DFT results

orthorhombic CuPdSe₂Cl in Pnma by HSE06 => calculated band gap 1.3 eV
trigonal Ti₇Ge₂N₁₀ in P3̄m1 by r2SCAN => least plasma energy over polarisations 0.18 eV, ratio of the second-greatest to the greatest of the three principal plasma energies 1, share of sunlight that a flat surface absorbs 39 %, transmittance of daylight through a film 10 nm thick 79 %, plasmonic quality −ε1/ε2 at 800 nm 3.51, reflectance at 800 nm 85 %
cubic Y₂Ni₂O₇ in Fd3̄m by r2SCAN+U => bulk modulus 207 GPa
monoclinic LaY₂C₄ in C2/m, (112) face by r2SCAN+rVV10 => work function 2.7 eV
Sc6WO12 in R-3, temperature: 300 by Boltzmann equation in r2SCAN => mean lattice thermal conductivity in r2SCAN at 300 K 6.1 W/(m K), lattice thermal conductivity in its worst direction at 300 K by the Boltzmann equation in r2SCAN 5.45 W/(m K), ratio of the best direction's lattice thermal conductivity to the worst's at 300 K by the Boltzmann equation in r2SCAN 1.35, mean width of the phonons, as a share of their frequency, at 300 K by the Boltzmann equation in r2SCAN 2.63 %, share of the lattice thermal conductivity that is tunnelling between modes at 300 K by the Boltzmann equation in r2SCAN 13.45 %
rhombohedral ZrB (zirconium monoboride) in R3̄m by r2SCAN => energy of formation -0.8 eV/atom
rhombohedral ordered CaSn₀.₅Ge₀.₅O₃ in R3, (0001) face by r2SCAN => surface energy 0.9 J/m2
hexagonal KLiSn₂Te₃ in P6₃mc by HSEsol => volume 31 Å³/atom
Ba2V2O5 in P4/mmm by r2SCAN, for the best-conducting or the mean polarisation (remark: above a zero of ε1 at 0.75 eV that is too damped to count) => energy of the lowest plasmon for the best-conducting or the mean polarisation 1.95 eV
SrRh2O4 in P21/m by r2SCAN => shear modulus 52 GPa, Young's modulus 138 GPa
tetragonal PbNi₂V₂O₈ (lead nickel vanadate) in I4₁cd, (112) face by r2SCAN+U => surface energy 0.9 J/m2
tetragonal Cu₂HgSnTe₄ in I4̄, (211) face by r2SCAN+rVV10 => surface energy 0.5 J/m2
rhombohedral Lu₂Cu₆ScIn₃O₁₂ in R3̄, temperature: 300, grain: 50 by Boltzmann equation in r2SCAN+U => mean width of the phonons, as a share of their frequency, at 300 K by the Boltzmann equation in r2SCAN+U 1.36 %
Hf3CN in Fddd, (013) surface by r2SCAN => surface energy 2.0 J/m2
tetragonal Hf₂Rh₅PtB in P4/mmm by r2SCAN => bulk modulus 246 GPa
rhombohedral NaSbTeSe in R3m, temperature: 900, bands: hse06, carriers: holes, doping: 19 by perturbation theory (r2SCAN) => electronic permittivity, as AMSET was given it 12.4
cubic Ba₆HfO₈ in Fm3̄m by r2SCAN => density 6.03 g/cm³, energy above competing phases 67 meV/atom, cohesive energy 5.76 eV/atom
rhombohedral Sc₆MoO₁₂ in R3̄ by r2SCAN => calculated band gap 2.8 eV
rhombohedral InGaSe₃ in R3m by r2SCAN+rVV10 => shear modulus 19 GPa, Young's modulus 48 GPa
ZrTiTe4 in P2/m by G0W0 from r2SCAN => lifetime of electrons at 2 eV by G0W0 3.5 fs, inelastic mean free path of electrons at 2 eV by G0W0 0.6 nm, inelastic mean free path of electrons at 5 eV by G0W0 1.3 nm, lifetime of holes at 2 eV by G0W0 7.0 fs, inelastic mean free path of holes at 2 eV by G0W0 2.5 nm
Be2PN3 in Imm2 by HSE06 => net moment 0.0 μB/atom
monoclinic PtSn₃S₈ in P2/m by HSE06+D3 => net moment 0.0 μB/atom
orthorhombic LaSi₃N₅ in P2₁2₁2₁ by derived from first-order quasi-harmonic phonons in HSE06 (with r2SCAN's k-mesh correction) => thermoelastic relaxation strength at 300 K by HSE06 3.36 parts per thousand
cubic CoNiGa₂ in Fm3̄m by r2SCAN+rVV10 => bulk modulus 179 GPa
rhombohedral Lu₃InO₆ in R3̄, (213̄4) face by r2SCAN => surface energy 1.4 J/m2
orthorhombic Pd₃Te₂ in Cmcm by r2SCAN => net moment 0.0 μB/atom
wurtzite boron arsenide, (101̄0) face by r2SCAN+rVV10 => ionization energy 4.8 eV
Cd2SnTe3 in R3m by r2SCAN => bulk modulus 37 GPa
cubic Ti₃Sn in Pm3̄m by r2SCAN+rVV10 => density 5.97 g/cm³, energy above competing phases 41 meV/atom, cohesive energy 4.88 eV/atom, states at Fermi level 0.85 per eV per atom; vs experimental value: Ti3Sn (P63/mmc): density = 6 g/cm³
Na6Mg3As4S12 in F-43c, no spin by HSE06 => calculated band gap 2.5 eV
Cu3Ga in Fm-3m by r2SCAN => volume 12 Å³/atom
KPo4Te3 in Pm-3m by r2SCAN+rVV10 => density 7.41 g/cm³, energy above competing phases 57 meV/atom, cohesive energy 2.49 eV/atom, states at Fermi level 0.46 per eV per atom